Calculated properties

Formula & Symmetry & System & Theory & Result \\
\hline
NTi & P$\bar{6}$m2 & - & MS2 & magnetic moment per atom 0.3 Bohr magnetons per atom \\
Ba2TaO4 & I4/mmm & +1.6% uniaxial strain along [001] & MACE-MPA-0 (machine-learned potential) & mean atomic volume 17 Å³ per atom \\